r2SCAN+rVV10 gives Ag2Te3 (Fdd2) a volume of 26 Å³ per atom.
Boltzmann equation in r2SCAN+rVV10 gives SrAl2Te4 (I422, No. 97) (temperature: 300) a mean lattice thermal conductivity at 300 K by the Boltzmann equation in r2SCAN of 1.68 W/(m K), a lattice thermal conductivity in r2SCAN with dispersion forces at 300 K in the worst direction of 1.04 W/(m K), a ratio of the lattice thermal conductivity in r2SCAN with dispersion forces at 300 K in the best direction to that in the worst of 2.8, a mean width of the phonons, as a share of their frequency, in r2SCAN with dispersion forces at 300 K of 1.4 % and a share of the lattice thermal conductivity that is tunnelling between modes at 300 K by the Boltzmann equation in r2SCAN of 4.00 %.
r²SCAN predicts that Ti5C4H (C2/m, No. 12) has a volume of 10 Å³ per atom.
r²SCAN gives a (101) slab of LaMg12 (I4/mmm, No. 139) (another termination) a surface energy of 0.8 J/m².
r²SCAN gives TaV5C3 (C2/m, No. 12) a formation energy of -0.5 eV per atom.
r²SCAN gives a (010) slab of CsAlS2 (C2/c, No. 15) a surface energy of 0.1 J/m².
r2SCAN+U predicts that CuSO4 (Pnma, No. 62) (temperature: 300) has a share of the heat-carrying phonons' scattering that is by four-phonon collisions at 300 K by the Boltzmann equation in r2SCAN+U of 22.1 % and a free path beyond which half of the heat is carried at 300 K by the Boltzmann equation in r2SCAN+U of 9.2 nm.
r2SCANh predicts that In2Al3As5 (Cmc21) has an electronic permittivity of 8.87, a lowest optical vibration at Γ of 56 cm⁻¹ and a highest vibration at Γ, with the longitudinal shift of 381 cm⁻¹.
r²SCAN predicts that Ba3SrGa4Al2O12Te (Cm, No. 8) has a density of 4.18 g/cm³, an energy above competing phases of 28 meV/atom and a cohesive energy of 5.40 eV/atom.
r²SCAN gives Ba2Ti3O8 (C2/m, No. 12) a formation energy of -3.3 eV per atom.
r²SCAN predicts that Bi6TeO12 (P-1) has a lattice thermal conductivity in its best direction at 300 K by the Boltzmann equation in r2SCAN of 1.47 W/(m K).
AMSET without the carriers' screening of phonons (r2SCAN's bands fitted to HSE06's, with spin-orbit coupling) gives Se5S (C2/c) (temperature: 600, bands: hse06, carriers: electrons, doping: 19) a mobility of electrons at 600 K by AMSET of 68 cm²/(V s), a mobility of electrons at 600 K by AMSET along the second-best axis of 33 cm²/(V s), a share of polar phonons in the pure crystal's scattering of electrons at 600 K of 53 %, a rate at which polar phonons scatter electrons in the pure crystal at 600 K of 27.1 per ps, a mobility with 10¹⁹ electrons per cm³ at 600 K by AMSET of 40 cm²/(V s) and a conductivity with 10¹⁹ electrons per cm³ at 600 K by AMSET of 63 S/cm.